Computed values

Formula	Case	Functional	Remark	ω_harm of the guest (highest mode, fixed host) [cm-1]	Rigid-host harmonic frequency ω of guest mode 2 (in descending order of frequency) [cm-1]	ω_harm of the guest (3rd highest mode, fixed host) [cm-1]	4th largest harmonic wavenumber of the guest species with the host immobilized [cm-1]	5th largest harmonic wavenumber of the guest species with the host immobilized [cm-1]
amorphous SiO₂ (low density)	one CO molecule, TS geometry at one supercell's bottleneck, ringed by 8 Si and 8 O atoms and centred 2.4 Å from the nearest atom of the empty host, with a closest C–O contact of 2.61 Å	r²SCAN+rVV10	the glass is a bond-switching model	2160	280	240	150	130